MACE-MPA-0 (machine-learned potential) predicts that B2FeOs2Zr (Cmmm) (remark: doubtful: the cell and its end members may not have kept one structure) has a ΔH_mix relative to ZrFe3B2 (P6/mmm) and ZrOs3B2 (P6/mmm) of -4.444 meV atom⁻¹.